Task: estimate the the study of doping limits (r2SCAN+rVV10, against HSE06's band edges) result for MgAl₂Te₄ (space group Pna2₁, orthorhombic).
Answer: p-type doping limit above the valence-band top 0.67 eV, n-type doping limit below the conduction-band bottom 0.61 eV and lower doping limit 0.61 eV